Crystal & Space group & Case & Method & Remark & Result & experiment \\
\hline
Hf6PtAl2 & P-62m & uniaxial [1-100] strain of +1.6% & r²SCAN & - & average volume per atom 20.2 Å^3/atom & - \\
AuZn5 & Amm2 & - & r²SCAN & - & spectral reflectance at 589 nm 69.36 %; real refractive index (589 nm) 3.543; optical extinction coefficient at a wavelength of 589 nm 5.061; optical extinction coefficient at a wavelength of 193 nm 1.754 & - \\
InSeS & P2_1/c & - & PET-MAD-S 1.6 (machine-learned potential) & - & incompressibility 33 GPa & - \\
Al7InP8 & P-3m1 & - & MS-PBEl & - & density of states N(E) averaged over approximately E_F ± 0.4 eV 0.186 states/eV per atom & - \\
UCo6Ge6 & P6/mmm & uniaxial [11-20] strain of +0.8% & GGA-PBEsol & - & lattice parameter a 5.026 Å; c-axis length 7.796 Å; crystal density 9.954 g cm⁻³; mean nearest-neighbor separation 2.442 Å; shortest Co nearest-neighbour distance 2.420 Å; longest Co–neighbour distance in the first coordination sphere 2.639 Å & - \\
ordered Ga0.5Al0.5N & Pmm2 & - & HSE & - & calculated minimum direct band gap 4.081 eV & - \\
L12 TiRh3 & - & under +5.4% shear between [110] and [001] & LDA & - & calculated band gap 0.00 eV & unstrained TiRh3 (Pm-3m): band gap 0 eV (a metal, no gap) \\
Al2SnTe & I-42d & with the lattice vectors of Al2SnSe & LAK & - & directionally averaged hole effective mass (harmonic mean) 0.246 m_0 & - \\
CaCu3Si2 & P6_3/mmc & - & GGA-PBEsol & - & average volume per atom 15.5 Å^3/atom & - \\
Si3C4 & C2/m & - & Tersoff (force field) & - & average volume per atom 9.7 Å^3/atom & - \\
La2Cu2O5 & Pbam & biaxially strained by -1.2% in the (001) plane & HSE12s+SOC & - & calculated band gap 0.00 eV & - \\
TiSn3O8 & Immm & +2% (001) biaxial strain, out-of-plane dimension fixed & HSE & - & electron effective mass m* 0.36 m_0 & - \\
copper cyanide & P6mm & +2.4% (11-20) biaxial strain, out-of-plane dimension fixed & SCAN+rVV10 & doubtful & electron effective mass m* 0.33 m_0 & - \\
InBi4Se7 & P-3m1 & biaxially strained by -2% in the (0001) plane & r2SCAN+D3(BJ) & - & average volume per atom 27.8 Å^3/atom & - \\
Pb3HfTi2O9 & Pm & - & revTPSS & doubtful & directionally averaged hole effective mass (harmonic mean) 0.502 m_0 & - \\
KLaAs & Imm2 & - & PET-MAD-S 1.6 (machine-learned potential) & - & average volume per atom 30.8 Å^3/atom & - \\
C3Si3N8 & P-6 & - & r²SCAN & - & crystal density 3.363 g cm⁻³; mean nearest-neighbor separation 1.539 Å; lattice parameter a 7.044 Å; c-axis length 2.670 Å; average C-site bond length (4 nearest neighbors) 1.517 Å & - \\
Ti2MoGe2Si4 & C222 & biaxially strained by +0.75% in the (100) plane & AM05 & - & calculated band gap 0.00 eV & - \\
FeZrF6 & P4/mmm & P4/mmm atomic arrangement with 67% mixed pairs & r²SCAN & - & crystal density 3.176 g cm⁻³; mean nearest-neighbor separation 2.007 Å & - \\
Mn2IrCo2PdGa2 & P-4m2 & pressurized to 8 GPa & r²SCAN & - & density of states N(E) averaged over approximately E_F ± 0.2 eV 0.302 states/eV per atom; spin polarization near the Fermi level 39.48 %; maximum atom-resolved spin moment 3.482 Bohr magnetons & - \\
Pd5AuC2 & C2 & - & MACE-MPA-0 (machine-learned potential) & - & incompressibility 128 GPa & - \\
Ba2SrFeO6 & Fm-3m & - & GGA-PBEsol & - & density of states N(E) averaged over approximately E_F ± 0.2 eV 0.466 states/eV per atom; spin polarization near the Fermi level -95.97 %; Hill shear modulus 39.29 GPa; E_Hill 105.6 GPa; C11 229.6 GPa; C12 54.46 GPa & - \\
Co2Ti3Ge4 & C2/m & - & r²SCAN & doubtful: it includes the strain energy of another functional's geometry & enthalpy of formation -0.44 eV/atom & - \\
manganese aluminum & P4/mmm & uniaxial [110] strain of +1.5% & BLYP & - & total magnetic moment per atom 1.12 μ_B/atom & - \\